LuPtNiSi2 [I4mm, #107] by MACE-MPA-0 (machine-learned potential) (remark: without LO-TO splitting) → ω_max(Γ) 351 cm-1
WIrO4 [Pmmm, #47] by MACE-MPA-0 (machine-learned potential) (remark: doubtful: it relaxed to a cell whose proportions differ from the given one's by over 8%; without LO-TO splitting) → ω_max(Γ) 581 cm-1
GeBiSbTe4 [I-4m2, #119] by PET-OMat-S (machine-learned potential) (remark: without LO-TO splitting) → ω_max(Γ) 108 cm-1
B20 rhodium silicide [P2_13, #198] by GGA-PBE (remark: without LO-TO splitting) → ω_max(Γ) 347 cm-1
vacancy-ordered double perovskite cesium hexaiodostannate, uniaxial [111] strain of +2% by WC (remark: without LO-TO splitting) → ω_max(Γ) 163 cm-1
RbNaSe [F-43m, #216] by r²SCAN (remark: without LO-TO splitting) → ω_max(Γ) 126 cm-1
WMoS2Se2, sheet, +1.5% biaxial strain in its plane by Stillinger-Weber (force field) (remark: without LO-TO splitting) → ω_max(Γ) 466 cm-1
ZrPd4AuZn2 [R-3m, #166] by PET-MAD-S 1.6 (machine-learned potential) (remark: without LO-TO splitting) → ω_max(Γ) 188 cm-1
NaAgSe [P4/nmm, #129], (001) plane strained biaxially by +0.75% by MACE-MPA-0 (machine-learned potential) (remark: without LO-TO splitting) → ω_max(Γ) 162 cm-1
Sc2Te3 (scandium(III) telluride), ultrathin sheet by GGA-PBE (remark: without LO-TO splitting) → ω_max(Γ) 242 cm-1
SrIn2Ag [P4/mmm], +3% uniaxial strain along [100], other dimensions held by PET-OMat-S (machine-learned potential) (remark: without LO-TO splitting) → ω_max(Γ) 119 cm-1
Ag6ZnAl [P4/mmm, #123] by PET-OMAD-S (machine-learned potential) (remark: without LO-TO splitting) → ω_max(Γ) 212 cm-1
Rb4PBr [P-6m2, #187] by PBE+D3(BJ) (remark: without LO-TO splitting) → ω_max(Γ) 151 cm-1
Fe3Co6GeSi2 [P-3m1, #164] by MACE-MPA-0 (machine-learned potential) (remark: without LO-TO splitting) → ω_max(Γ) 296 cm-1
Sn2GeSi [P3m1], at 1.5 GPa by GFN1-xTB (tight binding) (remark: without LO-TO splitting) → ω_max(Γ) 365 cm-1
ZnRuP2 [R3m, #160] by PET-OMat-S (machine-learned potential) (remark: without LO-TO splitting) → ω_max(Γ) 398 cm-1